| formula | system | functional | remark | result |
|---|---|---|---|---|
| Ti(NMe2)4 adsorbed on bare InP(110) | molecular adsorbate, areal density 0.68 nm⁻² | r²SCAN+rVV10 | - | q_ads (Bader, net) 0.11 e; vacuum level shift upon adsorption -1.26 eV |
| SiC(ads) on Rh(111) | - | rev-vdW-DF2 | - | total net Bader charge summed over the adsorbate atoms 0.04 e; change in work function due to adsorption of one adsorbate per 1.01 nm² -0.08 eV; highest harmonic vibrational frequency of the adsorbate 664 cm^-1 |
| atomic H adsorbed on Al/Ni-terminated NiAl(110) precovered with 0.6 Ni(Cp) per nm² | 1.64 nm² cell | rev-vdW-DF2 | - | total net Bader charge summed over the adsorbate atoms -0.44 e; adsorbate-induced work function change -0.01 eV; highest harmonic vibrational frequency of the adsorbate 1060 cm^-1 |
| MoO2Br2 adsorbed on Mo(110) precovered with 6.2 O per nm² | 1.12 nm² cell | rev-vdW-DF2 | the layer rearranges into a higher form than its reference, and a lower one may exist; it may split as it lands | total net Bader charge summed over the adsorbate atoms -2.19 e; adsorbate-induced work function change -0.13 eV; highest harmonic vibrational frequency of the adsorbate 516 cm^-1 |